DFT results

With AM05, we obtain for Sn<sub>2</sub>SiN<sub>4</sub> in Imma an effective mass of electrons of 0.17 m₀.
Calculations on Au<sub>2</sub>NaK<sub>2</sub>CsAs<sub>2</sub> in Pm with r²SCAN yield an effective mass of electrons of 0.25 m₀.
With DFT-LDA, we obtain for the scandium indium nitride Sc<sub>2</sub>InN<sub>3</sub> in I4/mmm (remark: doubtful) an effective mass of electrons of 0.27 m₀.
With r²SCAN+D3(BJ), we obtain for Al<sub>4</sub>InAsSb<sub>2</sub>P<sub>2</sub> in Imm2 (remark: doubtful) an effective mass of electrons of 0.37 m₀.
With HSE, we obtain for the cadmium tin selenide CdSn<sub>4</sub>Se<sub>5</sub> in I4/m (remark: doubtful: the cell's symmetry or starting geometry may have kept it from a lower structure) an effective mass of electrons of 0.20 m₀.
Calculations on an atomically thin sheet of CoS<sub>2</sub>O<sub>6</sub>F<sub>2</sub> (cobalt(II) fluorosulfate) in P-3 (layer count 2) with HISS yield an effective mass of electrons of 5.56 m₀.
With r²SCAN+D3(BJ), we obtain for Hf<sub>4</sub>Te<sub>3</sub>SH<sub>4</sub>Br<sub>4</sub> in R3m an effective mass of electrons of 0.59 m₀.
With HISS, we obtain for La<sub>2</sub>NSeF in C2/m an effective mass of electrons of 0.86 m₀.
With r²SCAN+D3(BJ), we obtain for o-silicon diphosphide in Pnma (remark: doubtful) an effective mass of electrons of 0.34 m₀.
Calculations on MgCa<sub>2</sub>PAs in Cmc2<sub>1</sub> with vdW-DF yield an effective mass of electrons of 0.37 m₀.
Calculations on SnGe<sub>2</sub>SiTe<sub>4</sub>S<sub>4</sub> in P2 with GGA-PBEsol yield an effective mass of electrons of 0.33 m₀.
Calculations on the strontium magnesium oxide SrMg<sub>4</sub>O<sub>5</sub> in C2/m with GGA-PBEsol yield an effective mass of electrons of 0.34 m₀.